compound; symmetry; system; method; remark; result
BaSrBi4O8; -; sheet; GGA-PBE; -; "average nearest-neighbor distance 2.156 Å; distance between the outermost atomic planes 6.559 Å; unit-cell parameter a 4.407 Å; lattice parameter b 6.822 Å; average nearest-neighbor distance around Sr (CN = 7) 2.694 Å; average nearest-neighbor distance around Ba (CN = 7) 2.783 Å"
La4HfZr3O14; R-3m; -; revPBE; doubtful: it includes the strain energy of another functional's geometry; mixing enthalpy with respect to Fd-3m La2Zr2O7 and Fd-3m La2Hf2O7 0.149 meV/atom